DFT results

Compound; Symmetry; Case; Theory; Result; experiment
Cd5OSe4; I-4m2; -; HSE06; computed smallest direct gap 1.248 eV; -
TiO2-B; -; +1% uniaxial deformation along [100], cell otherwise fixed; HSE06; computed band gap 4.34 eV; TiO2 (TiO2 (B), C2/m): band gap 3.0 eV (n-type)